DFT results

free-standing (101) slab of tetragonal (P42/nmc) HfO$_2$ with 5 cation layers, indexed with a = 3.6 Å, b = 3.6 Å, c = 5.2 Å, 2 × (O → NH) per 45 Å² on each surface
functional: one-shot HSE06 on r2SCAN+rVV10 orbitals and geometries
remark: this method missed its lab check; it may have no barrier to the lower form; sensitive to the arrangement of H; only metastable; the k-mesh can miss a band edge
ionisation energy (from the bulk band edge, mean of both faces): 7.41 eV